GGA-PBEsol run on anatase titanium dioxide [I41/amd, tetragonal], Ag in an interstitial position (Ag_i), at the energy minimum of the migration path (remark: not checked against measurements) finished: V_rel (q = +1, EF = VBM) = 9.3 Å³, relaxation volume at charge +1, Fermi level at the bottom of the conduction band = 8.1 Å³
rev-vdW-DF2//r²SCAN+rVV10 run on fluorinated α-Al2O3(0001), θ(F) = 10.2 nm⁻², ligand transfer F* + Al(CH3)3 → CH3* + AlF(CH3)2, which hands CH3 to a top Al atom (originally bonded to 2 O and 2 F; already with 2 CH3 in place of as many F), 1.37 nm^2 surface supercell (remark: r2SCAN+rVV10 missed its lab check on barriers; a lower path may exist; other bonds change too; the barrier may be largely the molecule's release from another site; the product has a lower form; the starting surface has a lower form) finished: overall activation barrier including product desorption (maximum energy increase from any state to a subsequent one) = 3.93 eV